Within r2SCAN ΔSCF on HSE06 geometries, a Hf atom (bonded to 7 O at 1.99 to 2.38 Å; 1.9 Å from the defect's centre; 5.1 Å into the amorphous HfO2 from the SiO2/HfO2 interface nearest the channel's lower face) at an O vacancy (charge +2; 4.8 Å into the amorphous HfO2 from the SiO2/HfO2 interface nearest the channel's upper face) in a stack of HfO2/SiO2/(110) Si heterostructure (remark: atoms' shifts narrowly missed their lab check; one small model of the interface; includes a wider rearrangement of the stack; without the defect, a final state kept from drawing electrons into an empty level; a final state kept from drawing electrons into an empty level; the frozen core made Hf's shifts 21% too large in test molecules) is found to have a Hf 4f CLS vs. the same atom with the defect absent of 0.51 eV.